DFT results

Formula  System  Method  Remark  Result
a-InGaZnO (In:Ga:Zn = 4:2:3)  O atom (of a hydroxyl; neighbours Zn at 2.02 Å (which has 4 O), In at 2.29 Å (6 O), Zn at 2.32 Å (5 O); H at 0.970 Å; 0.97 Å from the defect) at interstitial H (charge +1; as a hydroxyl; nearest metals Zn at 2.3 Å, Zn at 2.6 Å, Zn at 2.7 Å, In at 2.8 Å and In at 2.8 Å)  HSE06 on r2SCAN geometries  such values missed their lab check; a learned potential made the glass  quadrupole coupling C_Q of ¹⁷O -6.29 MHz; field-gradient asymmetry η 0.77
*AlHCl → *AlH + *Cl on the Al/Rh-terminated RhAl(110) facet  -  r2SCAN+rVV10//rev-vdW-DF2  this method puts whole depositions too far uphill; a bond is so stretched that an adsorbate may be little more than its pieces  reaction energy (each species adsorbed separately) 0.74 eV
ZnO  vacancy–Si complex (V_{Zn}–Si_{Zn}), charge +1, spin 1/2, about C1 symmetry, nucleus: O with 3 Zn at 2.00 to 2.01 Å, with the most spin  HSE06  -  isotropic ¹⁷O hyperfine coupling a -55.4 MHz; axial ¹⁷O hyperfine coupling b (A∥ = a + 2b) -127 MHz; quadrupole coupling eQVzz/h of ¹⁷O -13.4 MHz; field-gradient asymmetry η 0.00; net spin on the atom (in its Voronoi cell) 0.868 electrons; net s spin on the atom (in its PAW sphere) 0.013 electrons
reaction H2* + O* → OH* + H* on Si-terminated hexagonal MoSi2(10-11)  -  harmonic transition-state theory on RPBE//rev-vdW-DF2  -  log10 of the forward rate constant in s⁻¹ (200 °C, per site at unit coverages) -0.5; log10 of the forward rate constant in s⁻¹ (300 °C, per site at unit coverages) 1.2; log10 of the forward rate constant in s⁻¹ (400 °C, per site at unit coverages) 2.3; log10 of the backward rate constant in s⁻¹ (300 °C, per site at unit coverages) 2.7
low-density amorphous structure of InGaZnO4 at 5.53 grams per cubic centimetre  O atom (bonded to 2 In and 1 Zn; 2.93 Å from the defect) at interstitial H (charge +1; as a hydroxyl; nearest metals Zn at 2.4 Å, In at 2.6 Å, In at 2.7 Å, Ga at 2.9 Å and In at 3.4 Å)  LAK on r2SCAN geometries  such values missed their lab check; a learned potential made the glass; includes a lasting rearrangement of the glass; the sign means little, as η is near 1  quadrupole coupling C_Q of ¹⁷O 4.05 MHz
bare Ru(0001) slab  reaction [C4H9S]* + Ru(tmm)(CO)3 → [C4H9S]Ru(tmm)(CO)2* + CO (Ru(tmm)(CO)3 = tricarbonyl(trimethylenemethane)ruthenium) at a full inhibitor layer of butanethiol (bound by BuSH → C4H9S* + ½ H2; 5.7 per nm²), less one molecule per cell,, lateral cell area 1.57 nm², under 10 Pa of gas  transition-state theory on rev-vdW-DF2//r2SCAN+rVV10  not checked against measurements; from a constrained structure, not a true saddle; other bonds change too; the true top may be higher; with estimated vibrations  log10 of the net rate per site in s⁻¹, ignoring competing reactions (150 °C) -18.5; log10 of the net rate per site in s⁻¹, ignoring competing reactions (250 °C) -15.2; log10 of the net rate per site in s⁻¹, ignoring competing reactions (350 °C) -12.9
regular O atom near the interface of HfO2/SiO2 on Si(001)  1.3 Å into the amorphous SiO2 from interface 1, the upper (001) face of Si against SiO2, total charge +1, reaction: H in a bond of the channel → H on the interface's O  r2SCAN + transition-state theory with a kT/h prefactor  one path at one site in one model; the reactants have a lower arrangement; not checked against measurements  log10 of the zero-point-corrected forward rate per second (at 125 °C) -7.1; log10 of the zero-point-corrected forward rate per second (at 400 °C) 1.3
hydroxylated (001) surface of anatase TiO2 with 4.7 terminal OH groups per nm²  surface Ti atom (bonded to 6 O; 1.5 Å below the adsorbate-free surface's top heavy atom) beside the adsorbed product of the step O-H* + TiCl4 → O-TiCl3* + HCl, areal coverage of 0.78 per square nanometer  r2SCAN ΔSCF on r2SCAN+rVV10 geometries  its lab check passed, but had no case like this; the real surface's full reconstruction is left out; the product may have lower forms; less sure, as electrons probably drifted into a level that the hole pulls down; less sure for a transition metal in a compound  core-level Ti 2p3/2 binding-energy shift (relative to the substrate's own line) -0.03 eV; final-state (screening) part of the Ti 2p3/2 shift (relative to the substrate's own line) 0.18 eV